Calculated properties

At the HISS level, UCo4Ga (F-43m) shows a calculated band gap of 0.00 eV.

According to PET-MAD-S 1.6 (machine-learned potential), Ag2CuIn (P3m1) (remark: without LO-TO splitting) has a highest zone-center phonon of 203 cm⁻¹.

At the LDA level, Al2Ru3Mn (P4/mmm) (remark: not the ground state; doubtful) shows a magnetocrystalline anisotropy (positive for an easy axis) of -0.017 meV/atom and a magnetocrystalline anisotropy per volume (positive for an easy axis) of -0.211 MJ/m³.

At the GFN1-xTB (tight binding) level, C3Si (Pmma) (biaxially strained by +1.5% in the (001) plane) shows a volume of 8.4 Å³ per atom.